Compound & Symmetry & Case & Functional & Remark & Result \\
\hline
RbLaW2O8 & C2/m, No. 12 & phosphorus at the oxygen position (PO) (site 4 of 5), 1 in 16 & DFT-HSE06 & - & theoretical widest gap near the Fermi level 1.435 eV; theoretical gap between filled and empty levels 1.435 eV; net spin moment of the cell 1 μB \\
MgSeO3(100) & Pnma, No. 62 & 8.8 Å film & DFT-r2SCAN & - & surface energy 0.69 J/m² \\
Ti5Te8 & C2/m, No. 12 & neutral missing titanium atom (VTi) (7-fold site), 26-atom cell & DFT-r2SCAN & - & mean outward shift of the defect site's first shell of neighbours -0.057 Å; largest shift of a host atom 0.138 Å \\
AgZnVO4 & - & film, in (100) orientation,, about 8 Å thick & DFT-HSE06 & - & ionization energy 7.87 eV \\
ordered HgSe0.2Te0.8 & I-4, No. 82 & - & DFT-PBEsol & - & lowest optical phonon at the zone centre (negative if imaginary) 23.83 cm⁻¹ \\
BaInBi4 & F-43m, No. 216 & - & DFT-r2SCAN & doubtful & density of states within about 0.4 eV of the Fermi level 0.522 states/eV per atom \\
Pb2Ti3O8 & C2/m & (110) surface, 5.3 Å film & MACE-MPA-0 (machine-learned potential) & - & surface energy 0.51 J/m² \\
Mg2Au9Ag & P4/mmm, No. 123 & neutral missing silver atom (VAg), 48-atom cell, from the pure elements & DFT-PBEsol & - & formation energy 0.64 eV \\